C5H9NO [P21/c] was studied in r2SCAN+rVV10, where its O-site Vzz equals -13.8 ×10²¹ V/m², its quadrupole asymmetry parameter for oxygen equals 0.38, its unsigned quadrupole coupling constant (QCC) of O equals 8.55 MHz, its frequency of the uppermost O NQR line equals 2.50 MHz, its N-site Vzz equals -8.07 ×10²¹ V/m² and its quadrupole asymmetry parameter for nitrogen equals 0.13.